First-principles data

Task: estimate the ωB97M-V/SMD//B3LYP-D4 with no outer waters result for [Co(NO3)2(H2O)3] dissolved in water (distorted pentagonal bipyramidal, quartet, ligand bound by 4 O; ligand, in any protonation state: nitrate).
Answer: lowest Wiberg bond order from Co to the ligand's O 0.12, highest Wiberg bond order from Co to the ligand's O 0.14, lowest Wiberg bond order from Co to water 0.15 and highest Wiberg bond order from Co to water 0.16